rVV10 predicts that a sheet of SiP (two layers, turned 180°, P over Si) has a VBM depth below vacuum of 5.59 eV.
r²SCAN+D3(BJ) predicts that a sheet of SiS2 (bilayer, one layer rotated by 180°, S over deeper-lying S) has a VBM depth below vacuum of 6.73 eV.
TPSS gives a sheet of PbAt2 a VBM depth below vacuum of 5.89 eV.
r²SCAN+D3(BJ) gives a sheet of SnHgSe2 (2L, θ = 0°, Se-over-hollow registry) (remark: doubtful) a VBM depth below vacuum of 4.24 eV.
rVV10 predicts that a sheet of SrH2S2 (two layers, parallel, H over Sr) has a VBM depth below vacuum of 5.33 eV.
HSE06+D3 predicts that a sheet of Mg2Ga2S5 (bilayer, 180° twist, S on top of S) has a VBM depth below vacuum of 6.09 eV.
HSE12s gives a sheet of Te2Se (two layers, parallel, Te over Te) (remark: doubtful: a label or description may not fit the structure that was computed) a VBM depth below vacuum of 5.93 eV.
DFT-LDA gives a sheet of GaTeSiAs (180°-twisted bilayer, Te-on-Si stacking) (remark: doubtful) a VBM depth below vacuum of 5.33 eV.